Simulation summary

ThAsSe [P4/nmm] by DFT-r2SCAN => hyperbolic window width ΔE 1.10 eV, C* value in CIELAB colour space 10, CIE 1976 lightness (L*) 58.2, CIE a* 3, b* color value (+ yellow, − blue) -9, lowest principal plasma energy 1.16 eV
tetragonal CuMg$_2$InS$_4$ [I$\bar{4}$2m] by DFT-r2SCAN => clamped-ion permittivity ε$_∞$ computed with the r2SCAN functional 5.43
orthorhombic BaNiIn$_2$(010) surface [Cmcm], spin-unpolarized by DFT-r2SCAN => E$_{surf}$ 0.61 J/m2
tetragonal ZnNiGeO$_4$ [P4$_1$22] by r²SCAN+U => largest atomic magnetic moment 1.68 μ_B, saturation magnetisation μ_0M_s 0.00 T, energetic preference for ferromagnetism over the lowest-lying alternative ordering -3 meV per magnetic atom
rhombohedral BiFeO3 [R3c] by DFT-r2SCAN => largest e$_{33}$ over all crystal orientations 5.09 C/m², highest longitudinal piezoelectric charge constant 148.8 pC/N, largest shear component of the piezoelectric tensor d$_{ij}$ 292.0 pC/N, hydrostatic piezoelectric coefficient d$_h$ 28.5 pC/N, minimum principal strain per unit electric field along the polar axis 5.7 pC/N, max. clamped-film piezoelectric constant e31,f 7.64 C/m²
rhombohedral VFe$_6$Ge [R$\bar{3}$m] by r²SCAN, with independent particles => optical constant k of the film at 248 nm 2.47, refractive index n of the film at 248 nm 1.50
orthorhombic perovskite SrTcO$_3$ [Pnma] by DFT-r2SCAN => D$_{calc}$ 6.27 g cm⁻³, decomposition energy ΔE$_d$ (compound minus competing phases) -61 meV atom⁻¹, cohesive energy E$_c$ 5.74 eV atom⁻¹
rhombohedral Cd$_4$ZnSe$_5$ [R3m] by r²SCAN+rVV10 => phonon thermal conductivity κ$_{ph}$ in the direction where it is highest, from the Boltzmann equation with r2SCAN at 300 K 4.10 W/mK
tetragonal WO$_3$ (tungstic oxide) [P4/nmm], (001) surface plane by DFT-r2SCAN (remark: may be polar) => E$_{surf}$ 2.13 J/m2
rhombohedral AlCrO$_3$ [R$\bar{3}$], temperature: 300 by Boltzmann equation in the hybrid HSE06 (remark: without scattering by spins) => κ$_l$,avg (HSE06, T = 300 K) 32.36 W/mK, HSE06-BTE phonon thermal conductivity at 300 K, minimised over all directions 31.79 W/mK, ratio of maximum to minimum directional lattice thermal conductivity at 300 K from the Boltzmann transport equation with HSE06 1.05
rhombohedral Zr$_2$PSe$_2$ [R$\bar{3}$m] by r²SCAN+rVV10 => modulus of elasticity in shear 32 GPa, tensile modulus 79 GPa
cubic CaCu$_3$Sn$_4$O$_{12}$ [Im$\bar{3}$] by harmonic phonons (r²SCAN+U, with PBEsol+U's Born charges) => r2SCAN+U rms vibrational amplitude of Cu per Cartesian direction at 298 K 0.0689 angstrom, centroid of the Cu partial vibrational DOS (r2SCAN+U) 212 cm⁻¹, minimum phonon wavenumber at the r2SCAN+U level among Brillouin-zone-centre optical modes and modes that double the unit cell 83 cm⁻¹
rhombohedral Ba$_3$W$_2$O$_9$ [R$\bar{3}$c] by phonons at Γ and the response to a field (r²SCAN) => relative permittivity ε$_r$ (static, AMSET input) 17.5, effective polar optical phonon energy 40 meV
PbMn2O6 [P-31m], temperature: 300 by r²SCAN+U (remark: without scattering by spins) => lattice thermal conductivity along the most conductive direction at 300 K (BTE, r2SCAN+U) 19.08 W/mK, orientation-averaged κ$_{ph}$ at 300 K with all elements monoisotopic (Boltzmann transport, r2SCAN with a Hubbard U correction) 18.47 W/mK, lattice thermal conductivity along the a axis at 300 K from the Boltzmann transport equation with r2SCAN+U 19.08 W/mK, b-axis κ$_L$ at 300 K from the phonon BTE with r2SCAN+U 19.08 W/mK, lattice thermal conductivity along the c axis at 300 K (BTE, r2SCAN+U) 17.02 W/mK
orthorhombic Cu$_2$SnTeSe$_2$ [Cmc2$_1$] by HSE06+D3 => net magnetic moment μ 0.00 μB per atom
tetragonal Y$_2$Sc$_2$Tl$_2$O [I4/mmm] by DFT-r2SCAN => bulk elastic modulus 83 GPa
hexagonal InAlO$_3$ [P6$_3$/mmc] by DFT-r2SCAN => volume per atom 10.9 Å³/atom
InGaTe [Imma] by DFT-HSE06 => volume per atom 29.0 Å³/atom
trigonal Sr$_2$Cd$_6$In [P$\bar{3}$m1] by DFT-r2SCAN => bulk elastic modulus 42 GPa
Y2O2Se [P-3m1], temperature: 300 by Boltzmann equation in the hybrid HSE06 => average lattice thermal conductivity at 300 K from the Boltzmann transport equation (HSE06) 14.12 W/mK, HSE06-BTE phonon thermal conductivity at 300 K, minimised over all directions 12.86 W/mK, ratio of maximum to minimum directional lattice thermal conductivity at 300 K from the Boltzmann transport equation with HSE06 1.15, HSE06 mean relative line width of the phonon modes at 300 K from the Peierls-Boltzmann equation 1.22 %, coherence fraction κ$_C$/κ$_L$ at 300 K (HSE06, BTE) 0.95 %
Ba4Nb2O9 [P63/m] by r²SCANh => volume per atom 17.6 Å³/atom
hexagonal Zr$_5$Sn$_3$N [P6$_3$/mcm] by DFT-r2SCAN => volume per atom 19.9 Å³/atom
Ca2PrRh [Cmcm] by r²SCAN, from the optical spectrum => Drude plasma frequency 1.93 eV
orthorhombic SrLaInO$_4$ [Pca2$_1$] by r²SCAN with the gap of HSE06, with independent particles => maximum principal index of refraction at λ = 450 nm 2.03